Calculated properties

With PBE+U, we obtain for Co3SiO5 in Pmn21 a formation energy per atom of -1.90 eV/atom. With SCAN, we obtain for Mg2CdCaSe4 in Cm (remark: doubtful: it includes the strain energy of another functional's geometry) a formation energy per atom of -1.36 eV/atom. With LAK, we obtain for Sn7Ge in Cm (remark: doubtful: it includes the strain energy of another functional's geometry) a formation energy per atom of 0.07 eV/atom. Calculations on RuIr2VO8 in Cmm2 with revPBE (remark: doubtful: it includes the strain energy of another functional's geometry) yield a formation energy per atom of -1.16 eV/atom. Calculations on Hg2PBr in P3m1 with DFT (PBEsol) (remark: doubtful: it includes the strain energy of another functional's geometry) yield a formation energy per atom of -0.01 eV/atom. With DFT-LDA, we obtain for HfTaNbC3 in P3m1 a formation energy per atom of -0.81 eV/atom. Calculations on Hf3GeO8 in Cmmm with DFT (PBEsol) yield a formation energy per atom of -2.96 eV/atom. Calculations on DyMn4Al8 in I4/mmm with DFT (PBE) yield a formation energy per atom of -0.35 eV/atom.